Calculated properties

DFT-PBEsol run on NpAsSe (P4/nmm), neutral V_Se, simulation box of 24 atoms finished: density of states within about 0.4 eV of the Fermi level = 2.023 states/eV per atom, spin polarisation near the Fermi level = 89.28 %, net spin moment of the cell = 30.52 μB, largest spin moment on one atom = 3.471 μB
vdW-DF-cx run on ordered In₀.₇₅Ga₀.₂₅Se, 2D sheet (remark: doubtful) finished: ionization energy = 6.0 eV
DFT-PBEsol run on Zr₃GaN (Cmcm), H_N, 1/6 substitution finished: substitution energy = 3.9 eV
MACE-MPA-0 (machine-learned potential) run on Hf₄Zr₂VSb₂ (Amm2) finished: bulk modulus = 105 GPa
HSEsol run on Mg4Pt2PdAg (R-3m), neutral Pd-on-Mg antisite (14-fold site), 32-atom cell finished: density of states within about 0.4 eV of the Fermi level = 0.266 states/eV per atom
PET-OMat-S (machine-learned potential) run on Ca₃SnGe₅P₆ (Cm) (remark: doubtful: it includes the strain energy of another functional's geometry) finished: energy of mixing from CaGe2P2 and CaSn2P2 in the R-3m structure = 6.826 meV/atom
MACE-MPA-0 (machine-learned potential) run on ZrTiPt₂Si₂ (Pmc2₁) finished: formation energy = -1.1 eV/atom
HSEsol run on α-USi₂ finished: calculated band gap = 0.0 eV
DFT (LDA) run on CaCo₂P₂, (100)-cut slab, thickness: approx. 8 Å, indexing: ordered cell, substitution: Ba for outermost Ca finished: density of states within about 0.2 eV of the Fermi level = 0.762 states/eV per atom
DFT-r2SCAN run on Cs₂HfBrI₅ (I4mm) finished: lattice constant a = 8.322 Å, lattice constant c = 11.57 Å
DFT-r2SCAN run on C54-TiSi₂, Rh_Ti, 1/12 substitution finished: density of states within about 0.4 eV of the Fermi level = 0.321 states/eV per atom
HISS run on Ga₂Al₃As₄Sb (Imm2), (010) surface, slab thickness = 8.2 Å (remark: doubtful: it includes the strain energy of another functional's geometry) finished: surface energy = 0.8 J/m2
DFT-r2SCAN run on Pt7Ag (Fm-3m), neutral Ag vacancy, 32-atom cell, Pt-rich finished: formation energy = 0.3 eV
DFT (LDA) run on RhPtGe (F-43m), (110) surface, slab thickness = 6.1 Å finished: density of states within about 0.2 eV of the Fermi level = 0.872 states/eV per atom
DFT-HSE06 run on Sc₃Pd₂Zn, (110)-cut slab, t ≈ 9 Å, outermost Pd atoms replaced with Cu finished: work function = 3.6 eV
DFT-HSE06 run on SnGe₁₁ (R3), As_Ge (site 2 of 7), 1/44 substitution finished: substitution energy = 0.6 eV